First-principles data

Formula	Space group	Case	Functional	Result
Hg2OsF8	P-1	189Os Mössbauer spectrum	DFT-r2SCAN	quadrupole coupling (Os) 12.29 mm/s; field gradient Vzz (Os) 17.3 ×10²¹ V/m²; field gradient's asymmetry (Os) 0.56
Pr₃Os	Pnma	189Os Mössbauer spectrum	DFT-r2SCAN	quadrupole coupling (Os) 9.75 mm/s; field gradient Vzz (Os) 13.7 ×10²¹ V/m²; field gradient's asymmetry (Os) 0.69
Ba₂AmOsO₆	Fm3̄m	189Os Mössbauer spectrum	DFT-r2SCAN	quadrupole coupling (Os) 5.01 mm/s; field gradient Vzz (Os) 7.03 ×10²¹ V/m²; field gradient's asymmetry (Os) 0.00
Y₆RuSb₂	P6̄2m	121Sb Mössbauer spectrum	r2SCAN+rVV10	quadrupole coupling (Sb) 1.12 mm/s; field gradient Vzz (Sb) -2.56 ×10²¹ V/m²; field gradient's asymmetry (Sb) 0.24
SrRuOsP₂	I4̄m2	189Os Mössbauer spectrum	DFT-r2SCAN	quadrupole coupling (Os) 15.84 mm/s; field gradient Vzz (Os) 22.2 ×10²¹ V/m²; field gradient's asymmetry (Os) 0.00
Ce₂OsN₃	Immm	189Os Mössbauer spectrum	DFT-r2SCAN	quadrupole coupling (Os) -26.51 mm/s; field gradient Vzz (Os) -37.2 ×10²¹ V/m²; field gradient's asymmetry (Os) 0.77
U₂OsAl₃	P6₃/mmc	189Os Mössbauer spectrum	DFT-r2SCAN	quadrupole coupling (Os) 5.82 mm/s; field gradient Vzz (Os) 8.18 ×10²¹ V/m²; field gradient's asymmetry (Os) 0.00
C₁₄H₁₂Cl₃N₅Os	C2/c	189Os Mössbauer spectrum	r2SCAN+rVV10	quadrupole coupling (Os) 26.81 mm/s; field gradient Vzz (Os) 37.6 ×10²¹ V/m²; field gradient's asymmetry (Os) 0.72